With r2SCAN, we obtain for a Fe substitutional on Si in zircon (ZrSiO4) a local moment on the Fe atom (charge +1, in its PAW sphere) of 2.30 μB, a local moment on the Fe atom (charge 0, in its PAW sphere) of 3.12 μB, a local moment on the Fe atom (charge -1, in its PAW sphere) of 3.96 μB and a local moment on the Fe atom (charge -2, in its PAW sphere) of 3.47 μB.